HSE06 predicts that ScAlN2 (space group C2/m) (-3% uniaxial strain along [001]) has a calculated min. direct gap of 2.735 eV.